Simulation summary

Crystal  Space group  System  Theory  Remark  Result
monoclinic C$_6$H$_8$N$_2$Se$_2$  P2$_1$/c  -  rVV10  -  average volume per atom 11.5 Å3/atom
monoclinic SbAs$_3$Se$_6$  P2$_1$/m  ε = +1.6% along [100], all other strain components zero  GLLB-SC  -  calculated minimum direct band gap 1.240 eV
rhombohedral KBe$_2$BO$_3$H$_2$  R32  -  SevenNet-l3i5 (machine-learned potential)  doubtful: it relaxed to a cell whose proportions differ from the given one's by over 8%  lowest Γ-point phonon frequency excluding acoustic modes (imaginary reported as negative) 76.59 cm^-1
orthorhombic Ni$_2$Co$_7$  Immm  -  optPBE-vdW  -  calculated band gap 0.00 eV
rhombohedral Cr$_2$Co$_3$Sn$_2$  R3m  +2% equibiaxial strain in (0001)  CHGNet 0.3.0 (machine-learned potential)  -  strain energy 5.516 meV/atom; half-trace of the in-plane stress tensor (compression negative) 3.026 GPa
triclinic PdO$_2$F$_2$  P$\bar{1}$  +1.6% equibiaxial strain in (100)  r²SCAN+D3(BJ)  doubtful  directional harmonic mean hole mass ⟨1/m$_h$*⟩⁻¹ 3.293 m_0
Sn2VSSe5  P3m1  -  LDA  doubtful: it includes the strain energy of another functional's geometry  formation energy from the elements -0.41 eV/atom
SnMgS2  I-42d  -  PBEsol  -  average volume per atom 27.2 Å3/atom
monoclinic HfTi$_2$PdNi$_3$P$_4$  Pm  in the HfTi$_2$PdNi$_3$As$_4$ lattice  PBEsol  -  calculated band gap 0.00 eV
trigonal LiHf$_2$N$_3$  P$\bar{3}$m1  -  BEEF-vdW  -  single-crystal elastic constant C13 36.96 GPa; single-crystal elastic constant C33 202.8 GPa; single-crystal elastic constant C44 45.42 GPa; Poisson's ratio (Hill) 0.252; aggregate compressional wave velocity V$_P$ 5.159 km s⁻¹; transverse sound velocity v$_t$ of the polycrystalline aggregate 2.972 km s⁻¹
hexagonal SiS$_2$  P6$_3$/mmc  -  r²SCAN+D4  -  relative energy E$_{rel}$ (reference: P6322 structure) 285.8 meV/atom
UCuSn  P63/mmc  +3% biaxial strain in the (0001) plane  r2SCAN  -  net magnetization 1.03 μ_B/atom